At the MACE-MPA-0 (machine-learned potential) level, Al1 Ga1 In2 N4 in Pm shows a mixing enthalpy with respect to Pm Ga$_{3}$AlN$_{4}$ and Pm In$_{3}$AlN$_{4}$ of -0.520 meV per atom.